DFT results

At the RPBE level, F at the Σ5 (210)[001] symmetric tilt grain boundary in bcc Mo (one solute atom per 0.89 nm²) (remark: only its sign in r2SCAN was checked against measurements) shows a Rice-Wang strengthening energy per solute atom (positive = strengthening, negative = embrittling), solute left at its as-cleaved site of -2.59 eV. At the r2SCAN meta-GGA level, Si at a Σ = 13 (320)[001] symmetric tilt GB in face-centred cubic Cu (Γ = 1/0.69 atoms/nm²) (remark: only its sign was checked against measurements) shows a Rice-Wang strengthening energy per solute atom (positive = strengthening, negative = embrittling), solute in its most stable site on either fracture surface of -0.14 eV and a segregation-induced change in ideal work of fracture per unit area, solute at its most stable site on either fracture surface of -0.03 J/m^2.